First-principles data

crystal; space group; case; method; remark; result
HfSi2; C2/c; Sc substituting for Hf, 1 in 10; PBEsol; -; density of states within about 0.4 eV of the Fermi level 0.230 states/eV per atom
Ir5Al; Cmmm; Fe substituting for Ir (site 1 of 3), 1 in 30; PBEsol; -; "density of states within about 0.4 eV of the Fermi level 0.902 states/eV per atom; spin polarisation near the Fermi level -2.01 %; net spin moment of the cell 2.295 μB; largest spin moment on one atom 2.410 μB"
TiNb2Zn6 intermetallic; P6/mmm; neutral antisite Ti on the Nb sublattice (Ti_Nb), 27-atom host supercell; r²SCAN; -; density of states within about 0.4 eV of the Fermi level 0.577 states/eV per atom
CaPtAuAl2 intermetallic; P4/nmm; -; r²SCAN+SOC; -; density of states within about 0.4 eV of the Fermi level 0.471 states/eV per atom
lanthanum platinum zinc silicide (LaPt2ZnSi); P4/nmm; Al atom occupying a Zn lattice site (Al_Zn), Al doping level: 25%; vdW-DF-cx; -; density of states within about 0.4 eV of the Fermi level 0.689 states/eV per atom
AgCuAl3; P-3m1; In substituting for Ag, 1 in 8; HSE06; -; density of states within about 0.4 eV of the Fermi level 0.274 states/eV per atom
VRu2Zn intermetallic; Fm-3m; neutral vacant Zn site (Va_Zn), 32-atom host supercell; N12; -; density of states within about 0.4 eV of the Fermi level 0.947 states/eV per atom
V5Pt4Pd; P4/mmm; Au substituting for Pt (site 2 of 2), 25% Au; BEEF-vdW; -; density of states within about 0.4 eV of the Fermi level 1.046 states/eV per atom
Ta2NbMoCo8 intermetallic; P3m1; neutral vacant Co site (Va_Co) (site 1 of 4), 36-atom host supercell; r²SCAN; -; "density of states within about 0.4 eV of the Fermi level 1.160 states/eV per atom; spin polarisation near the Fermi level -18.95 %; net spin moment of the cell 34.88 μB; largest spin moment on one atom 1.718 μB"
V3CoGaSe8; R3m; -; r²SCAN; -; "density of states within about 0.4 eV of the Fermi level 0.203 states/eV per atom; spin polarisation near the Fermi level 86.53 %; largest spin moment on one atom 1.674 μB"
Mg5Al9 intermetallic; R-3m; Zn atom occupying an Al lattice site (Zn_Al) (site 1 of 3), 1 out of 36; optB86b-vdW; -; density of states within about 0.4 eV of the Fermi level 0.414 states/eV per atom
copper mercury fluoride (CuHgF5); C2/m; Cd atom occupying a Cu lattice site (Cd_Cu), 1 out of 4; PBEsol; doubtful: the moment doesn't fit the electron count, so bands are partly filled on this k-mesh; "density of states within about 0.4 eV of the Fermi level 0.205 states/eV per atom; spin polarisation near the Fermi level 2.49 %; net spin moment of the cell 1.793 μB; largest spin moment on one atom 0.814 μB"
TaW3S7Te; P1; -; r²SCAN+rVV10; doubtful; density of states within about 0.4 eV of the Fermi level 0.257 states/eV per atom
ZrIrGa5; P4/mmm; -; r²SCAN; -; density of states within about 0.4 eV of the Fermi level 0.345 states/eV per atom
La4Bi2AsN2; C2/m; Sb substituting for Bi, 1 in 6; r²SCAN+SOC; -; density of states within about 0.4 eV of the Fermi level 0.253 states/eV per atom
Y2Ge2Bi; P4/mbm; neutral Y-on-Bi antisite, 30-atom cell; TM; -; density of states within about 0.4 eV of the Fermi level 0.530 states/eV per atom
V7Al intermetallic; R-3m; -; HSE06; -; density of states within about 0.4 eV of the Fermi level 0.885 states/eV per atom
tungsten titanium oxide (WTiO4); I-4m2; N atom occupying an O lattice site (N_O) (next to 2 Ti and 1 W), N doping level: 25%; HSE06; -; density of states within about 0.4 eV of the Fermi level 0.310 states/eV per atom
Ga7AlN5As3; P3m1; -; LDA; -; density of states within about 0.4 eV of the Fermi level 0.089 states/eV per atom
V5Se2S2; C2/m; -; MS-PBEl; -; density of states within about 0.4 eV of the Fermi level 0.633 states/eV per atom
Ag15InSn4 intermetallic; P4/mmm; neutral antisite Sn on the Ag sublattice (Sn_Ag) (site 4 of 6), 40-atom host supercell; r²SCAN; doubtful; density of states within about 0.4 eV of the Fermi level 0.332 states/eV per atom
TiFe3Al2 intermetallic; P4/mmm; neutral antisite Al on the Ti sublattice (Al_Ti), 24-atom host supercell; r²SCAN; -; "density of states within about 0.4 eV of the Fermi level 0.825 states/eV per atom; spin polarisation near the Fermi level -51.60 %; net spin moment of the cell 8.795 μB; largest spin moment on one atom 1.956 μB"
SrLaAg10 intermetallic; Pmmm; -; r²SCAN+SOC; -; density of states within about 0.4 eV of the Fermi level 0.478 states/eV per atom
tantalum niobium molybdenum carbide (Ta5Nb2MoC8); C2/m; -; r²SCAN+SOC; -; density of states within about 0.4 eV of the Fermi level 0.320 states/eV per atom
hafnium zirconium tungsten carbide (Hf2Zr2WC5); R3m; Ti atom occupying a Hf lattice site (Ti_Hf) (site 2 of 2), Ti doping level: 16.7%; LDA; doubtful: the cells may differ in a second way, such as a distortion that only some of them made, so their differences needn't come from the stated change; density of states within about 0.4 eV of the Fermi level 0.229 states/eV per atom
zirconium iron phosphide (ZrFeP); Pnma; -; PBEsol; -; "density of states within about 0.4 eV of the Fermi level 0.719 states/eV per atom; shear modulus (Hill average) 131.3 GPa; Young's modulus (Hill average) 328.2 GPa; Poisson's ratio (Hill average) 0.250; longitudinal speed of sound in a polycrystal 7.356 km/s; transverse speed of sound in a polycrystal 4.249 km/s"
WRhPt14; P4/mmm; neutral W-on-Pt antisite (site 2 of 5), 32-atom cell; PBEsol; -; density of states within about 0.4 eV of the Fermi level 1.140 states/eV per atom
cerium rhodium silicide (Ce4Rh12Si); Im-3m; neutral antisite Rh on the Ce sublattice (Rh_Ce), 34-atom host supercell; r²SCAN; -; density of states within about 0.4 eV of the Fermi level 1.048 states/eV per atom
Ga5N4P; R3m; neutral vacant Ga site (Va_Ga) (site 2 of 5), 30-atom host supercell; r²SCAN+D4+SOC; -; density of states within about 0.4 eV of the Fermi level 0.262 states/eV per atom
Mo2GaC MAX phase; -; As atom occupying a Ga lattice site (As_Ga), 1 out of 8; r²SCAN-L; -; density of states within about 0.4 eV of the Fermi level 0.564 states/eV per atom
HfZnAl2 intermetallic; P4/mmm; Cd atom occupying a Zn lattice site (Cd_Zn), 1 out of 8; HSE06; -; density of states within about 0.4 eV of the Fermi level 0.213 states/eV per atom
HfRhPtAl intermetallic; I-4m2; Sc atom occupying a Hf lattice site (Sc_Hf), 1 out of 8; r²SCAN+SOC; -; density of states within about 0.4 eV of the Fermi level 0.290 states/eV per atom